Calculated properties

crystal & case & method & length of the P-Si bond created by the reaction, measured in the product [Å] & length of the H-Si bond created by the reaction, measured in the product [Å] \\
\hline
H-terminated Si(110) (one H per top-layer Si atom) & reaction PH3 → PH2* + H* (opening one of the surface's Si-Si bonds), simulation cell cross-section 1.25 nm² & r2SCAN+rVV10 & 2.27 & 1.49 \\